Simulation summary

formula	space group	case	functional	density of states within about 0.2 eV of the Fermi level [states/eV per atom]	mean Fermi velocity [10⁵ m/s]	spin polarisation near the Fermi level [%]	largest spin moment on one atom [μB]	uniaxial stress, positive in tension [GPa]
Co2PtPd	Cmmm	-1% uniaxial strain along [001]	PBE	1.166	3.205	-68.94	1.903	-3.199